Q: What does DFT-r2SCAN give for WSr2BaO6 (P21/c)?
A: The B/G ratio is 2.24, the longitudinal elastic wave velocity (v_l) is 5.06 km s⁻¹, the transverse acoustic velocity is 2.68 km s⁻¹, the v_m is 2.99 km s⁻¹, the Debye characteristic temperature is 356 K and the minimal lattice thermal conductivity (k_min) is 0.92 W/mK.

Q: What does DFT-HSE06 give for BiRhBa3 (Pm-3m)?
A: The calculated fundamental gap including spin–orbit effects is 0.00 eV.

Task: estimate the DFT-r2SCAN result for MnNiCu2 (I-4m2).
Answer: magnetic moment per atom 1.1 μ_B/atom

Task: estimate the DFT-r2SCAN result for SnNi2As (Pmmn).
Answer: absorption cross section per unit volume of a small sphere in water from 400 to 700 nm 18 μm²/μm³ and absorption cross section per unit volume of a small sphere in water from 700 to 1350 nm 5.8 μm²/μm³

Q: What does DFT-r2SCAN give for CrYS3 (Pnma)?
A: The m_h* (∥ b) is 1.8 m₀, the hole eff. mass (a direction) is 4.5 m₀ and the hole effective mass along the c axis is 5.1 m₀.

Task: estimate the r²SCAN+rVV10 result for AcTlSeS (R3m).
Answer: ΔE_f -1.7 eV atom⁻¹

Q: What does r²SCAN+rVV10 give for CuAgBaSe2 (Cmme)?
A: The shortest Cu–Se distance is 2.28 Å, the shortest Ag–Se distance is 2.76 Å and the shortest Ba–Se distance is 3.32 Å.

Task: estimate the r²SCAN+rVV10 result for AgBa2N (R3m).
Answer: E(VB) − E(VB−1) 0.53 eV

Q: What does DFT-r2SCAN give for Ag3O (P-31m)?
A: The CIELAB lightness L* is 69, the redness (a*) is 0.00, the color parameter b* is -4 and the CIELAB chroma is 4.

Q: What does DFT-r2SCAN give for Co5Ga3Sn2 (Cmcm)?
A: The PDOS(E_F) of cobalt 3d orbitals per eV per atom of Co is 0.88, the PDOS(E_F) of gallium 4s orbitals per eV per atom of Ga is 0.035, the PDOS(E_F) of gallium 4p orbitals per eV per atom of Ga is 0.17, the PDOS(E_F) of tin 5s orbitals per eV per atom of Sn is 0.032 and the PDOS(E_F) of tin 5p orbitals per eV per atom of Sn is 0.23.

Q: What does DFT-r2SCAN give for MgTaZn2 (P4/mmm)?
A: The mean Bader atomic volume of magnesium is 6.0 Å³, the mean Bader atomic volume of tantalum is 17.2 Å³ and the mean Bader atomic volume of zinc is 20.6 Å³.

Q: What does r²SCAN+rVV10 shifted to the HSE06 gap give for EuH6S4O16 (P-1)?
A: The direct absorption edge (α = 1 μm⁻¹) is 4.74 eV, the calculated absorption threshold measured from the band-gap energy is 1.03 eV, the direct absorption edge (α = 10 μm⁻¹) is 10.77 eV, the coefficient of direct absorption for 589 nm light is 0.00 per μm and the photovoltaic efficiency limit of a 0.5 μm film from direct optical transitions is 0.0 %.

Task: estimate the DFT-r2SCAN result for Au4PtSc5 (P4/mmm).
Answer: second-order elastic constant C11 163 GPa, second-order elastic constant C12 104 GPa, second-order elastic constant C13 102 GPa, second-order elastic constant C33 162 GPa, second-order elastic constant C44 53.4 GPa and second-order elastic constant C66 52.6 GPa

Task: estimate the r²SCAN+rVV10 result for Ga2InNaI4 (P2/m).
Answer: shortest Ga–I distance 3.22 Å, shortest Na–I distance 3.26 Å and shortest In–I distance 3.37 Å

Task: estimate the r²SCAN + spin-orbit coupling result for GaAuAgMn (P-4m2).
Answer: magnetocrystalline anisotropy coefficient -1.38 MJ/m³ and magnetocrystalline anisotropy energy -0.56 meV per magnetic atom

Task: estimate the DFT-r2SCAN result for the 99Ru Mössbauer spectrum of Ga2Ru2La2B (C2/m).
Answer: isomer shift (IS) at the Ru site relative to Ru metal -0.15 mm/s, ruthenium nuclear quadrupole coupling e²Qq 0.51 mm/s, ruthenium electric field gradient (V_zz) 6.62 ×10²¹ V/m² and η_Q(Ru) 0.28